Within r2SCAN meta-GGA, a (001)-oriented surface of cubic BaPdIn (P2₁3) (10.7 Å thick) is found to have a surface energy of 0.68 J/m2.
Within HSE06 hybrid DFT, the (010) surface of NiAuZn3 (P21/m) (7.3 Å film) (remark: doubtful: it includes the strain energy of another functional's geometry) is found to have a surface energy of 1.28 J/m2.
A (010)-oriented surface of triclinic InGaB₂As₄ (P1) (5.5 Å thick) was studied in BEEF-vdW (remark: doubtful: it includes the strain energy of another functional's geometry), where its surface energy equals 0.57 J/m2.
Within HSE06 hybrid DFT, the (110) surface of Rb2NaCrF6 (Fm-3m) (8.9 Å film) is found to have a surface energy of 0.45 J/m2.
Within BEEF-vdW, the (100) surface of Ir3Rh (I4/mmm) (5.7 Å film) (remark: doubtful: it includes the strain energy of another functional's geometry) is found to have a surface energy of 2.76 J/m2.
A (11-20)-oriented surface of trigonal VMoC (P3m1) (5.9 Å thick) was studied in MACE-MPA-0 (machine-learned potential), where its surface energy equals 2.89 J/m2.
Within HSEsol, a (001)-oriented surface of orthorhombic CaZnSn (Pnma) (4.0 Å thick) (remark: doubtful: it includes the strain energy of another functional's geometry) is found to have a surface energy of 0.79 J/m2.
A (100)-oriented surface of triclinic NaPSe₃ (P-1) (11.8 Å thick) was studied in DFT (PBEsol), where its surface energy equals 0.14 J/m2.
A (100)-oriented surface of orthorhombic MoIrAl (Imma) (13.7 Å thick) was studied in r2SCAN meta-GGA, where its surface energy equals 1.87 J/m2.
Within PET-OMat-S (machine-learned potential), a (001)-oriented surface of monoclinic Pt₂Cu₅ (C2/c) (17.0 Å thick) is found to have a surface energy of 1.86 J/m2.
Within HSE06 hybrid DFT, a (10-11)-oriented surface of hexagonal ZrO (P-62m) (10.4 Å thick) (remark: doubtful: it includes the strain energy of another functional's geometry) is found to have a surface energy of 1.64 J/m2.
Within PET-OMat-S (machine-learned potential), a (010)-oriented surface of monoclinic Cu₂InSe₂S (Cc) (5.9 Å thick) is found to have a surface energy of 0.41 J/m2.
A (11-20)-oriented surface of trigonal Ni₂AuInSb (P3m1) (8.5 Å thick) was studied in r²SCAN+rVV10, where its surface energy equals 1.24 J/m2.
A (110)-oriented surface of monoclinic YCuSi₃ (P2/m) (8.4 Å thick) was studied in OFR2 (remark: doubtful: it includes the strain energy of another functional's geometry), where its surface energy equals 1.05 J/m2.
Within HSE06 hybrid DFT, the (101) surface of Ti2Ag (I4/mmm) (14.1 Å film) (remark: doubtful: it includes the strain energy of another functional's geometry) is found to have a surface energy of 2.06 J/m2.
Within HSE06 hybrid DFT, a (110)-oriented surface of tetragonal Hf₂Au₃ (I4/mmm) (9.8 Å thick) (remark: doubtful: it includes the strain energy of another functional's geometry) is found to have a surface energy of 1.36 J/m2.